At the PBEsol ΔSCF on r2SCAN+rVV10 geometries level, a surface In atom (bonded to 2 As, and to 2 O of the adsorbate; 0.7 Å below the adsorbate-free surface's top heavy atom) beside intact adsorbed RuO4 on bare In$_{0.5}$Ga$_{0.5}$As(110) surface (at a coverage of 0.69/nm²) (remark: its lab check passed, but had no case like this; the alloy is an ordered stand-in; its calibration, in a metal, may not carry over; a bond of the surface opens) shows an E$_{B}$(In 3d5/2) (adsorbate-free surface E$_{vac}$ = 0, calibrated to one experimental line) of 449.30 eV.
According to r2SCAN ΔSCF on r2SCAN+rVV10 geometries, an In atom (in C2H6In; bonded to 2 C, and to 3 Pt of the surface) of the adsorbed product of the step InMe3 → InMe2* + Me* on clean Pt(111) surface (at a coverage of 0.94/nm²) (remark: its lab check passed, but had no case like this; the program warned about the relaxation's electronic state; its calibration, in a metal, may not carry over; the product may have lower forms) has an In 3d5/2 binding energy (referenced to the Fermi level, calibrated to one measured line) of 443.32 eV.
At the PBEsol ΔSCF on r2SCAN+rVV10 geometries level, an In atom (in CH3In; bonded to C, and to 3 Si and 3 Co of the surface) of reacted InMe3 (split into CH3In (on Co and Si), CH3 (on Co and Si) and CH3 (on Si)) on bare CoSi$_{2}$(111) slab whose topmost trilayer is Si–Co–Si (at a coverage of 0.91/nm²) (remark: its lab check passed, but had no case like this; its calibration, in a metal, may not carry over; other products may be lower) shows an In 3d5/2 binding energy (referenced to the Fermi level, calibrated to one measured line) of 443.99 eV.
At the RPBE ΔSCF on r2SCAN+rVV10 geometries level, an In atom (in C2H6In; bonded to 2 C, and to 4 W of the surface) of the adsorbed product of the step InMe3 → InMe2* + Me* on clean W(110) surface (at a coverage of 0.88/nm²) (remark: its lab check passed, but had no case like this; its calibration, in a metal, may not carry over; the product may have lower forms) shows an In 3d5/2 binding energy (referenced to the Fermi level, calibrated to one measured line) of 443.48 eV.